At the r2SCAN with HSE06 band edges level, InAlP$_{2}$(001) with a Cd overlayer (remark: this method failed a lab check: a barrier's change between two contacts on one III–V crystal; this method failed a lab check: a barrier's change between two nitrides or other such compounds on Si or Ge) shows a Schottky barrier to the conduction band of 1.56 eV and a Schottky barrier to the valence band of 0.67 eV.
According to r2SCAN, the PtRe/amorphous HfSiO$_{4}$ interface (remark: a learned potential made the glass; this method failed a lab check: effective work function on HfO₂) has an eWF of 4.882 eV.
According to r2SCAN, the PtRu/amorphous Al$_{2}$O$_{3}$ interface (remark: a learned potential made the glass; this method failed a lab check: effective work function on HfO₂) has an eWF of 4.895 eV.
At the r2SCAN+rVV10 level, Pmn21 Cu2HgSiS4(110) on I41/a BaAu2O4(100) shows a work of separation of 1.55 J m-2, a closest atomic contact across the interface of 1.63 Å and an interface dipole Δ of -0.75 eV.
According to r2SCAN+rVV10, the interface between Sb(0001) and Si-terminated caesium chloride-structured RuSi(111) has a work of separation of 0.70 J m-2, a Young contact angle θ$_{Y}$ of 0 degrees and an interlayer distance at the interface of 2.30 Å.
At the r2SCAN+rVV10 with HSE06 band edges level, an InN(11$\bar{2}$0) [P6$_{3}$mc]/AlGaAs$_{2}$(100) [P$\bar{4}$m2] [zincblende (110)] stack shows an E$_{v}$(InN) - E$_{v}$(AlGaAs$_{2}$) of -1.15 eV and an E$_{c}$(InN) - E$_{c}$(AlGaAs$_{2}$) of -2.21 eV.
According to HSE06, substitutional Bi on the Ge/Si site at the C49-TiSi$_{2}$(010)/Si$_{0.5}$Ge$_{0.5}$(001) interface (1.62 × 10¹⁴ atoms per square centimeter) (remark: a lone dopant may differ; an idealized interface; the same calculation in r2SCAN failed its lab check) has a site energy when replacing germanium in the interior of Si$_{0.5}$Ge$_{0.5}$, with the main interface site taken as zero of 1.56 eV, an energy of the impurity replacing Si in the third atomic layer of Si$_{0.5}$Ge$_{0.5}$ with respect to the main interface site of 0.94 eV, a relative energy of the impurity substituting for Si in the first C49-TiSi$_{2}$ atomic layer, referenced to the main interface site of 0.00 eV and a relative substitution energy, Si site, C49-TiSi$_{2}$ bulk, vs. main interface site of 2.91 eV.
According to r2SCAN, H as an interstitial at the interface of MoSi2(110) on Si(001) (1.12×10¹⁴ per cm²) (remark: an idealized interface; this method failed its lab check) has an energy change on moving the impurity from bulk silicon to the interface of -1.66 eV, a ΔE$_{seg}$ (MoSi$_{2}$ bulk → interface) of -1.26 eV, a partition energy ΔE$_{part}$ (MoSi$_{2}$ − Si) of -0.40 eV and a ΔΦ$_{Bn}$ (doped − undoped) of -0.05 eV.
According to HSE06+SOC, the interface of Al$_{x}$Ga$_{1-x}$P (x = 0.6875) with GaP, pseudomorphic on GaP(001) has an E$_{c}$(GaP) - E$_{c}$(Al$_{0.6875}$Ga$_{0.3125}$P) of 0.420 eV, an E$_{v}$(Al$_{0.6875}$Ga$_{0.3125}$P) - E$_{v}$(GaP) of -0.404 eV, a calculated E$_{g}$(Al$_{0.6875}$Ga$_{0.3125}$P) of 2.203 eV and a calculated E$_{g}$(GaP) of 2.218 eV.
According to r2SCAN with HSE06 band edges, InP(100) with a MoIr overlayer (remark: this method failed its lab check) has a Schottky barrier to the conduction band of 0.43 eV and a Schottky barrier to the valence band of 0.91 eV.
According to r2SCAN+rVV10, a Rb$_{2}$O(111) [Fm$\bar{3}$m]/Sr$_{2}$PdO$_{3}$(001) [Immm] junction has a work of separation of 0.43 J m-2, a closest atomic contact across the interface of 2.73 Å and an interface dipole Δ of -0.83 eV.
According to r2SCAN+rVV10 with HSE06 band edges, the interface between Cu(001) and sinoite-structured Si$_{2}$N$_{2}$O(110) has a Schottky barrier to the conduction band of 4.12 eV.
At the r2SCAN+rVV10 level, a NdTe(100) [Fm$\bar{3}$m]/Cr(100) [Im$\bar{3}$m] junction shows a work of separation of 1.44 J m-2, a closest atomic contact across the interface of 2.67 Å and a Φ(NdTe) − Φ(Cr) of -0.53 eV.
According to r2SCAN+rVV10 with HSE06 band edges, Pbca HfO2(010) on Fm-3m Na2O(110) has an E$_{v}$(HfO$_{2}$) - E$_{v}$(Na$_{2}$O) of -0.20 eV and an E$_{c}$(HfO$_{2}$) - E$_{c}$(Na$_{2}$O) of 2.22 eV.
At the r2SCAN+rVV10 level, CuPd(110) on Sn-ended CaSnO3(010) (orthorhombic perovskite structure) (remark: this method failed a lab check: a work of adhesion's change between two substrates) shows a work of separation of 1.75 J m-2, a work of adhesion W$_{ad}$ (at most 2γ_metal) of 1.75 J m-2 and a Young contact angle θ$_{Y}$ of 96 degrees.
At the r2SCAN+rVV10 level, a HfSe$_{3}$(001) [P2$_{1}$/m]/BaTiO$_{3}$(100) [P4mm] junction shows a work of separation of 0.48 J m-2 and a closest atomic contact across the interface of 3.36 Å.
At the r2SCAN+rVV10 level, a BN(0001) [P6$_{3}$/mmc]/Ir(111) [Fm$\bar{3}$m] junction (remark: this method missed its lab check) shows an out-of-plane electronic dielectric constant of the film of 2.73.
At the r2SCAN+rVV10 level, a Ti(10$\bar{1}$1) [P6$_{3}$/mmc]/MgB$_{9}$N(0001) [R$\bar{3}$m] junction (remark: this method failed a lab check: work of separation) shows a work of separation of 4.20 J m-2.
At the r2SCAN+rVV10 with HSE06 band edges level, F-43m BN(110) on P63mc GaN(11-20) shows an E$_{v}$(BN) - E$_{v}$(GaN) of -0.88 eV and an E$_{c}$(BN) - E$_{c}$(GaN) of 1.72 eV.
According to r2SCAN with HSE06 band edges, Ta3Au on GaP(110) (remark: this method failed its lab check) has a Schottky barrier to the conduction band of 1.20 eV and a Schottky barrier to the valence band of 1.04 eV.
According to r2SCAN with HSE06 band edges, Si(110) with a Nb overlayer has a Schottky barrier to the conduction band of 0.32 eV and a Schottky barrier to the valence band of 0.80 eV. As measured, Nb on Si has a Schottky barrier for electrons of 0.6 eV (1e+15 carriers per cm³, n-type, no sputter cleaning before Nb deposition) and a Schottky barrier for holes of 0.41 eV (p-type Si).
At the HSE06 level, Al in place of Si at the interface of WSi2(110) on Si(001) (1.12×10¹⁴ per cm²) (remark: an idealized interface; the same calculation in r2SCAN failed its lab check) shows an energy change on moving the impurity from bulk silicon to the interface of -1.60 eV, a ΔE$_{seg}$ (WSi$_{2}$ bulk → interface) of -0.46 eV, a partition energy ΔE$_{part}$ (WSi$_{2}$ − Si) of -1.14 eV and a ΔΦ$_{Bn}$ (doped − undoped) of -0.08 eV.
At the HSE06 level, a CuInSe$_{2}$(110) [I$\bar{4}$2d]/Ge(110) [Fd$\bar{3}$m] stack shows an E$_{v}$(CuInSe$_{2}$) - E$_{v}$(Ge) of -0.76 eV. When the interface of Ge with CuInSe2 is measured, the valence band offset is 0.48 eV (Ge's edge is the higher, amorphous Ge on fractured CuInSe2, photoemission).
According to r2SCAN with HSE06 band edges, the largely disordered Tl$_{3}$Hf/amorphous HfSiO$_{4}$ interface, interfacial oxygen 7 nm⁻² (remark: a learned potential made the glass; doubtful) has a Schottky barrier to the valence band of 4.247 eV.
According to r2SCAN, Tb on InAlP2(110) has an interfacial energy γ of -2.81 J m-2.
According to r2SCAN+rVV10, an YCu$_{5}$(0001) [P6/mmm]/Ni$_{3}$Si(111) [Pm$\bar{3}$m] junction has a work of separation of 3.82 J m-2, a closest atomic contact across the interface of 2.46 Å and a Φ(YCu$_{5}$) − Φ(Ni$_{3}$Si) of -1.06 eV.
According to r2SCAN+rVV10 with HSE06 band edges, the interface between Cu(001) and zabuyelite-structured Li$_{2}$CO$_{3}$(001) has a Schottky barrier to the conduction band of 3.62 eV.
At the r2SCAN level, Ge(111) with a LaPd$_{3}$ overlayer shows an interfacial energy γ of -0.27 J m-2.
According to a dielectric-dependent hybrid+SOC, the interface of β-(Al$_{x}$Ga$_{1-x}$)$_{2}$O$_{3}$ (x = 0.125) with β-(Al$_{x}$Ga$_{1-x}$)$_{2}$O$_{3}$ (x = 0.375), pseudomorphic on β-Al$_{0.75}$Ga$_{1.25}$O$_{3}$(010) has an E$_{c}$(β-Al$_{0.75}$Ga$_{1.25}$O$_{3}$) - E$_{c}$(β-Al$_{0.25}$Ga$_{1.75}$O$_{3}$) of 0.556 eV, a calculated E$_{g}$(β-Al$_{0.25}$Ga$_{1.75}$O$_{3}$) of 5.424 eV and a calculated E$_{g}$(β-Al$_{0.75}$Ga$_{1.25}$O$_{3}$) of 5.973 eV.
According to r2SCAN+rVV10, a LaB$_{6}$(111) [Pm$\bar{3}$m]/Si(111) [Fd$\bar{3}$m] junction has a closest atomic contact across the interface of 2.11 Å.
According to r2SCAN with hybrid band edges, amorphous Ga0.8Si0.2O0.97N0.42 on 4H-SiC (remark: a learned potential made the glass) has a valence-band offset ΔE$_{v}$ (barrier for holes) of 1.429 eV.
According to r2SCAN with HSE06 band edges, Si(110) with a Hf$_{5}$Si$_{3}$ overlayer, with As segregated at the interface (remark: this method failed its lab check) has a Schottky barrier to the conduction band of 0.17 eV and a Schottky barrier to the valence band of 0.95 eV.